α-cristobalite SiO2(101) surface with 4.9 single silanol groups per nm², band of the O-H stretch of hydrogen-bonded OH bonded to Si (2 modes per cell) at the reacting site before the step Hf-O-H* + ZrCl4 → Hf-O-ZrCl3* + HCl (earlier: HfCl4 binds at O-H and loses Cl as HCl, then H2O replaces the grafted group's Cl with OH, releasing HCl (three times)), 1.6 nm² cell | r2SCAN+rVV10 | d_avg of the bonds involved in the stretching mode 0.983 angstrom | Cartesian interatomic force constant along the bond 39.5 eV/Å² | dHB(H···O) 1.77 angstrom
2×1-reconstructed (100) face of silicon with one hydrogen atom chemisorbed on every dimer atom, band of the antisymmetric C-H stretch of CH3 bonded to N (one mode per cell) at the reacting site after the step Si-H* + Hf(NEtMe)4 → Si-NEtMe* + HfH(NEtMe)3, 1.2 nm² cell | rev-vdW-DF2 (remark: the product may have lower forms) | d_avg of the bonds involved in the stretching mode 1.102 angstrom